Computed values

Within LAK, MnFe (space group P4/mmm, No. 123) (remark: doubtful) is found to have a mixing energy relative to Fe and Mn in the Fm-3m structure of -30.12 meV atom⁻¹.

Within RPA@r2SCAN, Mn3Fe (space group Pm-3m, No. 221) (remark: doubtful) is found to have a mixing energy relative to Fe and Mn in the Fm-3m structure of -0.359 meV atom⁻¹.